Within WC, K2PdBr4 (space group P4/mmm) (under uniaxial strain of +3% in the [001] direction) (remark: doubtful) is found to have a harmonic mean of the directional hole effective masses of 3.622 mₑ.